Crystal  Space group  Theory  Result
Co4Pt2Ni  C2/m  MACE-MPA-0 (machine-learned potential)  shear modulus (Hill average) 93.99 GPa; Young's modulus (Hill average) 246.9 GPa; Poisson's ratio (Hill average) 0.313; longitudinal speed of sound in a polycrystal 5.175 km/s; transverse speed of sound in a polycrystal 2.698 km/s; elastic Debye temperature 386.5 K
In5GaAs6  Cm  SevenNet-l3i5+D3(BJ) (machine-learned potential)  shear modulus (Hill average) 22.21 GPa; Young's modulus (Hill average) 58.82 GPa; Poisson's ratio (Hill average) 0.324; Vickers hardness (empirical estimate) 3.354 GPa; longitudinal speed of sound in a polycrystal 3.947 km/s; transverse speed of sound in a polycrystal 2.014 km/s
CdHgZn3S5  R3m  Stillinger-Weber (force field)  shear modulus (Hill average) 31.70 GPa; Young's modulus (Hill average) 84.49 GPa; elastic constant C11 134.7 GPa; elastic constant C12 61.45 GPa; elastic constant C13 58.51 GPa; elastic constant C33 131.1 GPa
Ru2Ni2Cu  C2/m  PET-OMat-S (machine-learned potential)  shear modulus (Hill average) 98.21 GPa; Young's modulus (Hill average) 254.0 GPa